First-principles data

crystal & symmetry & case & functional & result \\
\hline
Hg4Ti6Ta4O25 & P2 & - & r²SCAN+U & bulk modulus 105 GPa \\
tetragonal manganese germanide Mn3Ge5 & P-4n2 & - & r2SCAN & net moment 0.01 μB per atom \\
ZrTiFeNiSb2 & R3m & (11-20) surface & r²SCAN+rVV10 & semilocal electron affinity 3.30 eV; semilocal ionisation energy 4.36 eV \\
TaS2I2 & C2/m & - & HSE06 & calculated band gap 2.31 eV \\
Mn8CoNiPt6 & Fmm2 & - & r2SCAN & gain of a non-collinear order over the lowest collinear one 0.0 meV per magnetic atom; gain of a non-collinear order with the crystal held 0.0 meV per magnetic atom; gain of a non-coplanar order over the lowest flat or collinear one 0.0 meV per magnetic atom; gain of the lowest order found, collinear or not, over the try's own 0.0 meV per magnetic atom; net moment per magnetic atom with spins free to turn 0.00 μB; magnetisation with spins free to turn 0.00 T \\
KNaSb2S4 & C2 & - & r²SCAN+rVV10 & density 3.42 g/cm³; energy above competing phases 20 meV/atom; cohesive energy 3.32 eV/atom \\
Ag3WAsSe3 & R3m & - & r²SCAN+rVV10 & net moment 0.00 μB per atom \\
triclinic Sn2(AsO4)(PO4)(OH)2·2H2O (100) surface & P1 & - & r2SCAN & surface energy 0.44 J/m² \\
monoclinic MnAl7Nb8O31F & Cm & - & r2SCAN & volume 12.0 Å³ per atom \\
orthorhombic Re-Mn-Ir compound Re3MnIr4 & Pmm2 & - & r2SCAN & root-mean-square Fermi velocity 3.09 10⁵ m/s; plasma frequency along a 3.45 eV; plasma frequency along b 3.52 eV; plasma frequency along c 3.11 eV \\
tetragonal Mn-Au-Hg compound MnAuHg & I4mm & - & r2SCAN & gain of a non-collinear order over the lowest collinear one 0.0 meV per magnetic atom; gain of a non-collinear order with the crystal held 0.0 meV per magnetic atom; gain of a non-coplanar order over the lowest flat or collinear one 0.0 meV per magnetic atom; gain of the lowest order found, collinear or not, over the try's own 0.0 meV per magnetic atom; net moment per magnetic atom with spins free to turn 4.48 μB; magnetisation with spins free to turn 0.96 T \\
tetragonal Ti-Cu-Zn-Al compound Ti3Cu2ZnAl6 (001) surface & P4/mmm & sites: 1 & RPA, on RPBE's structures & adsorption energy of H in the RPA -0.38 eV \\
triclinic GdBi15Te15Se16S (1-10) surface & P1 & - & r²SCAN+rVV10 & surface energy 0.42 J/m² \\
Tl2Ge7S8 & P21/c & - & vdW-DF3-opt2 & density 5.09 g/cm³; energy above competing phases 35 meV/atom \\
triclinic P15S2 & P-1 & - & r²SCAN+rVV10 & barrier to sliding 3.92 meV/Å² \\
tetragonal Ti-Ta-Al compound Ti2TaAl9 & I4/mmm & - & r2SCAN & volume 15.7 Å³ per atom \\